Computed values

| Formula | Space group | Method | Result | expt. |
|---|---|---|---|---|
| RaBa2AsAt3 | Pmmm | HSE06 hybrid DFT | computed minimum direct band gap 1.70 eV | - |
| RuRhSi | Pnma | r2SCAN meta-GGA | volume per atom 13.0 Å3/atom | - |
| Rb2CuSb | Cmme | HSEsol | computed minimum direct band gap 1.62 eV; computed band-gap energy (incl. SOC) 1.62 eV; theoretical density 4.09 g/cc; formation energy ΔEcp relative to the most competing phases 52 meV/atom | - |
| Gd2OsO7 | Cc | r2SCAN meta-GGA | net spin moment 0.00 μB/atom | - |
| cementite-type Pd3Si | - | DFT (PBE) | theoretical density 9.71 g/cc; formation energy ΔEcp relative to the most competing phases -48 meV/atom; cohesive energy Ec 4.53 eV atom⁻¹; DOS at the Fermi level 0.22 per eV per atom | density = 10.12 g/cm³ (Fe3C type) |
| Ca2PbI6 | P-3m1 | HSE06 hybrid DFT | computed bandgap energy 3.30 eV | - |
| K2GeF6 (potassium fluorogermanate) | P-3m1 | r2SCAN meta-GGA | shear modulus of elasticity 17 GPa; tensile modulus 43 GPa | - |
| LuBiCl6 | Amm2 | r²SCAN+rVV10 | formation enthalpy -1.91 eV atom⁻¹ | - |